Calculated properties

crystal & symmetry & system & method & remark & result \\
\hline
SrAu2Ga & P63/mmc & Ag substituting for Au, 1 in 16 & DFT-PBEsol & - & density of states within about 0.4 eV of the Fermi level 0.468 states/eV per atom \\
ScNi2Al2 & P4/nmm & Lu substituting for Sc, 1 in 8 & DFT-HSE06 & - & density of states within about 0.4 eV of the Fermi level 0.470 states/eV per atom \\
CaO3 & No. 41 & - & PBEsol+D3(BJ) & - & mean electron mass 1.39 m_e \\
ZnRh2Nb & No. 139 & (100) surface, 4.0 Å film & optB88-vdW & doubtful: it includes the strain energy of another functional's geometry & surface energy 2.22 J/m2 \\